First-principles data

Li2MgIn (space group Fm-3m) by r2SCAN => mean E_vac for a set of vacancies 0.68 eV